- Ti2F13 [P-1]: r²SCAN+rVV10 computed band gap 0.00 eV